Task: estimate the r2SCAN+U result for diprotactinium pentoxide (P63/mmc) (without spin polarization).
Answer: volume 14 A^3/atom

Task: estimate the hybrid DFT (HSE06) result for NaZrAsSe (R3m).
Answer: volume 23 A^3/atom

Q: What does DFT (PBE) give for CuNiF7 (P-1)?
A: The volume is 12 A^3/atom.

Q: What does DFT (r2SCAN) give for KIr2P2 (I4/mmm)?
A: The volume is 20 A^3/atom.

Task: estimate the DFT (PBE) result for BaAg2In2 (I4/mmm).
Answer: volume 28 A^3/atom

Task: estimate the r2SCAN+U result for BiMnF8 (C2/m).
Answer: volume 14 A^3/atom

Q: What does DFT (r2SCAN) give for NiZnGe (I4/mmm)?
A: The volume is 15 A^3/atom.

Q: What does DFT (r2SCAN) give for Al2TiVO6 (R-3)?
A: The volume is 9 A^3/atom.